Computed values

Q: What does r2SCAN give for SrPdCu2Ga (space group Imm2)?
A: The permittivity at 633 nm (ε1) is -10 and the permittivity at 633 nm (ε2) is 11.

Task: estimate the r2SCAN result for orthorhombic CuGe2P3 (space group Imm2, No. 44).
Answer: interband ε2 (0.5 eV) 2.0, interband ε2 (0.75 eV) 2.4, interband ε2 (1 eV) 2.6, interband ε2 (1.25 eV) 2.9, interband ε2 (1.5 eV) 4.2 and interband ε2 (2 eV) 9.5

Q: What does r2SCAN+rVV10 give for triclinic C14H14F2N2NiO10S2 (space group P-1, No. 2)?
A: The quadrupole coupling size (Ni) is 15.5 MHz, the highest NQR line (Ni) is 8.16 MHz, the field gradient Vzz (S) is -2.15 ×10²¹ V/m², the field gradient's asymmetry (S) is 0.85, the quadrupole coupling size (S) is 3.61 MHz and the highest NQR line (S) is 2.01 MHz.

Task: estimate the r2SCAN result for triclinic Sr3Bi2V3O14 (space group P-1, No. 2).
Answer: electrons per atom (filled shells, Bi 6s) 1.6, band centre from the Fermi level (filled shells, Bi 6s) -8.26 eV, electrons per atom (filled shells, Bi 6p) 1.3, band centre from the Fermi level (filled shells, Bi 6p) -3.80 eV, electrons per atom (filled shells, V 3d) 3.0 and band centre from the Fermi level (filled shells, V 3d) -3.39 eV

Q: What does r2SCAN give for tetragonal SmCr4Al8 (space group I4/mmm, No. 139)?
A: The electrons per atom (filled shells, Sm 5d) is 2.4, the band centre from the Fermi level (filled shells, Sm 5d) is -2.46 eV, the electrons per atom (filled shells, Cr 3d) is 5.1, the band centre from the Fermi level (filled shells, Cr 3d) is -2.44 eV, the electrons per atom (filled shells, Al 3p) is 2.2 and the band centre from the Fermi level (filled shells, Al 3p) is -3.60 eV.

Q: What does r2SCAN+rVV10 give for tetragonal Sr2Au2Bi (space group P4/mbm, No. 127)?
A: The reflectance (450 nm) is 42 %, the reflectance (550 nm) is 56 %, the reflectance (633 nm) is 60 % and the reflectance (650 nm) is 61 %.

Q: What does r2SCAN give for GaTi4N3 (space group P63/mmc)?
A: The mean interband ε2 from 800 to 2500 nm is 53.

Task: estimate the r2SCAN result for monoclinic Ra2LuAg5S6 (space group C2/m, No. 12).
Answer: calculated least direct gap with spin-orbit coupling 1.66 eV

Q: What does r2SCAN give for Pd3AgSb8 (space group R-3)?
A: The electrons per atom (filled shells, Sb 5p) is 3.3 and the band centre from the Fermi level (filled shells, Sb 5p) is -3.10 eV.

Task: estimate the r2SCAN result for tetragonal Ti4MnSb2 (space group I4/mcm, No. 140).
Answer: nearest neighbours (Mn–Mn) 2.49 Å, nearest neighbours (Ti–Mn) 2.58 Å and nearest neighbours (Ti–Sb) 2.84 Å

Q: What does r2SCAN+rVV10 give for rhombohedral BaLaIr (space group R-3m, No. 166)?
A: The field gradient Vzz (Ba) is -0.62 ×10²¹ V/m², the field gradient's asymmetry (Ba) is 0.00, the quadrupole coupling size (Ba) is 3.55 MHz, the highest NQR line (Ba) is 1.78 MHz, the field gradient Vzz (La) is 4.53 ×10²¹ V/m² and the field gradient's asymmetry (La) is 0.00.

Task: estimate the r2SCAN result for triclinic SrRuO4Cl (space group P-1, No. 2).
Answer: formation energy -1.60 eV per atom